First-principles data

r2SCAN-D4//ωB97X-D3(BJ) gives the gas-phase EI fragmentation SiOFBr + e⁻ → [SiOBr]⁺ + F + 2e⁻ (remark: not checked against measurements) a 0 K thermochemical threshold energy of 15.10 eV.

CCSD(T)//ωB97X-D3(BJ) predicts that the gas-phase ion-pair formation e⁻ + SbH2(SMe) → SbH2⁺ + SMe⁻ + e⁻ (remark: not checked against measurements) has a 0 K thermochemical threshold energy of 9.12 eV.

CCSD(T)//ωB97X-D3(BJ) predicts that the gas-phase EI fragmentation MoOCl4 + e⁻ → [MoCl4]⁺ + O + 2e⁻ (remark: not checked against measurements; some of this molecule's thresholds have a large triples correction) has a 0 K thermochemical threshold energy of 13.63 eV.

PBE0-D3(BJ)//ωB97X-D3(BJ) predicts that the gas-phase ion-pair formation e⁻ + LaMe2(OH) → LaMe(OH)⁺ + CH3⁻ + e⁻ (remark: not checked against measurements) has a 0 K thermochemical threshold energy of 7.72 eV.

PBE0-D3(BJ)//ωB97X-D3(BJ) gives the gas-phase dissociative ionization e⁻ + SeEtF → SeF + C2H5⁺ + 2 e⁻ (remark: not checked against measurements) a 0 K thermochemical threshold energy of 10.82 eV.

r2SCAN-D4//ωB97X-D3(BJ) gives the gas-phase dissociative ionization e⁻ + acnac → CH3NCCHC(O)CH3⁺ + CH3 + 2 e⁻ (parent molecule: the neutral radical of the 4-methylamino-3-penten-2-onato ligand) (remark: not checked against measurements) a 0 K thermochemical threshold energy of 9.52 eV.

B2GP-PLYP-D3(BJ)//ωB97X-D3(BJ) gives dissociative electron ionisation of an isolated PCl2 molecule giving neutral PCl, Cl⁺ and 2 outgoing electrons (remark: not checked against measurements) a 0 K thermochemical threshold energy of 16.12 eV.

PBE0-D3(BJ)//ωB97X-D3(BJ) gives the gas-phase dissociative ionization e⁻ + AlMe2(Me-amd) → AlMe(Me-amd) + CH3⁺ + 2 e⁻ (Me-amd: N,N'-dimethylacetamidinato) (remark: not checked against measurements) a 0 K thermochemical threshold energy of 13.49 eV.

PBE0-D3(BJ)//ωB97X-D3(BJ) predicts that the gas-phase dissociative ionization e⁻ + RhCp(CO)(PH3) → Rh(CO)(PH3)⁺ + Cp + 2 e⁻ (remark: not checked against measurements; a ground state's spin is unsure) has a 0 K thermochemical threshold energy of 10.53 eV.

PBE0-D3(BJ)//ωB97X-D3(BJ) gives the gas-phase dissociative electron attachment e⁻ + GaCpCl2 → GaCpCl + Cl⁻ (remark: not checked against measurements) a 0 K thermochemical threshold energy of 0.57 eV.

PBE0-D3(BJ)//ωB97X-D3(BJ) gives the gas-phase EI fragmentation GeFBr + e⁻ → [GeBr]⁺ + F + 2e⁻ (remark: not checked against measurements) a 0 K thermochemical threshold energy of 12.58 eV.

r2SCAN-D4//ωB97X-D3(BJ) predicts that the gas-phase dissociative electron attachment e⁻ + 4-MeOC6H4NH2 → C7H8NO (SMILES COc1ccc([NH])cc1) + H⁻ (parent molecule: 4-methoxyaniline) (remark: not checked against measurements) has a 0 K thermochemical threshold energy of 2.85 eV.

B2GP-PLYP-D3(BJ)//ωB97X-D3(BJ) predicts that the gas-phase EI fragmentation H2NCH2CH2NH2 + e⁻ → [NH2CHCH2NH2]⁺ + H + 2e⁻ (parent molecule: ethylenediamine) (remark: this method's mean absolute error is over its lab check's limit) has a 0 K thermochemical threshold energy of 9.14 eV.

r2SCAN-D4//ωB97X-D3(BJ) predicts that the gas-phase electron-impact dissociative ionization e + MoO2Cl2(AsH3) → MoO2Cl2⁺ + AsH3 + 2e (remark: not checked against measurements) has a 0 K thermochemical threshold energy of 11.39 eV.

CCSD(T)//ωB97X-D3(BJ) predicts that the gas-phase dissociative ionization e⁻ + HfI(NMe2) → Hf(NMe2)⁺ + I + 2 e⁻ (remark: not checked against measurements; spin-contaminated) has a 0 K thermochemical threshold energy of 9.61 eV.

B2GP-PLYP-D3(BJ)//ωB97X-D3(BJ) gives the electron-induced heterolytic cleavage IrBr3 → IrBr2⁺ + Br⁻ in the gas phase (remark: not checked against measurements; a ground state's spin is unsure) a 0 K thermochemical threshold energy of 8.45 eV.